- aqueous conversion of [Mg(C4H5O6)(H2O)5]⁺ (octahedral, singlet, ligand bound by 1 carboxyl O, protonated at alcohol O ×2 and carboxyl O) to [Mg(C4H5O6)(H2O)4]⁺ (octahedral, singlet, ligand bound by 1 alcohol OH and 1 carboxyl O, protonated at alcohol O, carboxyl O and coordinated alcohol O), balanced by liquid water; ligand, in any protonation state: L-tartrate: r2SCAN-D4/SMD//B3LYP-D4 with no outer waters (remark: not checked against measurements) standard Gibbs energy change at 25 °C 0.5 kJ/mol
- Nb adatom on W(100): RPBE (remark: the same calculation in r2SCAN+rVV10 missed its lab check on barriers) hopping diffusion barrier in the easiest direction 1.580 eV, hopping diffusion barrier in the second easiest direction 2.071 eV, barrier for exchange with a surface atom 2.052 eV